First-principles data

| compound | symmetry | system | theory | result |
|---|---|---|---|---|
| monoclinic LiNi4O5 | C2/m, No. 12 | - | r2SCAN meta-GGA | shear elastic modulus 97 GPa; modulus of elasticity 250 GPa |
| tetragonal KAg2SbS4(001) slab | I-42m, No. 121 | - | r2SCAN meta-GGA | specific surface energy 0.19 J/m2 |
| rhombohedral Os3H | R-3c, No. 167 | - | Meep, on r2SCAN | ER of the wire-grid polarizer (WGP) at 365 nm 42.9 dB; TM transmittance of the wire-grid polarizer at 365 nm 65 % |
| tetragonal RhGa5(110) slab | I4/mcm, No. 140 | - | r2SCAN meta-GGA | specific surface energy 0.83 J/m2 |
| orthorhombic CsLuHgTe3 | Cmcm, No. 63 | - | HSEsol | E_form -1.13 eV atom⁻¹ |
| AlBN2 | P-4m2 | temperature: 300, grain: 20 | r2SCAN meta-GGA | lattice contribution to the thermal conductivity at 300 K, maximized over direction (Boltzmann equation, r2SCAN functional) 100.58 W/mK; isotropic average of the lattice thermal conductivity tensor at 300 K without isotopic disorder (phonon Boltzmann equation, r2SCAN meta-GGA) 94.21 W/mK; 4ph scattering rate Γ_4ph normalised by the total rate for heat-carrying modes at 300 K (BTE with r2SCAN force constants) 2.6 %; κ-weighted median phonon MFP (r2SCAN, BTE, 300 K) 68.1 nm; κ_ph,a (300 K, r2SCAN BTE) 100.58 W/mK; b-axis lattice thermal conductivity at 300 K from the Boltzmann transport equation with r2SCAN 100.58 W/mK |
| orthorhombic Ca5Ga6O14(110) slab | Cmc21, No. 36 | - | r2SCAN meta-GGA | specific surface energy 1.07 J/m2 |
| cubic K2TlBi | Fm-3m, No. 225 | - | HSE06 hybrid DFT | theoretical direct band gap 0.89 eV |